DFT results

Compound; Symmetry; System; Method; Semilocal electron affinity [eV]; Semilocal ionisation energy [eV]
HAs3O6; P21/c; (10-1)-oriented surface; DFT (r2SCAN); 2.58; 7.15